DFT results

According to r²SCAN+D3(BJ), K₂NaSbO₄ (I4̄) has a lowest optical phonon frequency at Γ (imaginary shown as negative) of 52.87 cm-1, an ε∞ (isotropic average) of 2.644, a zero-frequency electronic refractive index (directional average) of 1.626 and a ne − no of -0.008.
At the DFT-r2SCAN level, ordered Mg₀.₂₅Hg₀.₇₅S (P3m1) ([11̄00], [0001] shear strain component = +4.5%) shows a lowest optical phonon frequency at Γ (imaginary shown as negative) of 20.08 cm-1.
According to DFT-HSE06, Y₂Ni₂Te (P6̄m2) (ε_biax = -1% in the (0001) plane) has a lowest optical phonon frequency at Γ (imaginary shown as negative) of -48.34 cm-1.
According to DFT-r2SCAN, ordered Cs₁.₅Rb₀.₅Te (P4̄m2) (at 0.5 gigapascals) has a lowest optical phonon frequency at Γ (imaginary shown as negative) of 36.43 cm-1, an ε∞ (isotropic average) of 3.323, a zero-frequency electronic refractive index (directional average) of 1.823 and a ne − no of 0.001.
According to DFT-r2SCAN, AgTaF6 (P42/mcm) has a lowest optical phonon frequency at Γ (imaginary shown as negative) of -32.75 cm-1, an ε∞ (isotropic average) of 2.471, a zero-frequency electronic refractive index (directional average) of 1.572 and a ne − no of -0.006.
According to DFT (LDA), PdZn2 (Fm-3m) has a lowest optical phonon frequency at Γ (imaginary shown as negative) of 162.2 cm-1.
At the DFT-PBEsol level, Hg2Mg4SeTe5 (P3m1) (+0.8% uniaxial strain along [11-20]) shows a lowest optical phonon frequency at Γ (imaginary shown as negative) of 15.14 cm-1.
According to DFT-r2SCAN, Ca₅B₃O₉F (Cm) ([010] axis strained uniaxially by +0.75%) has a lowest optical phonon frequency at Γ (imaginary shown as negative) of 37.71 cm-1, an ε∞ (isotropic average) of 2.784 and a zero-frequency electronic refractive index (directional average) of 1.669.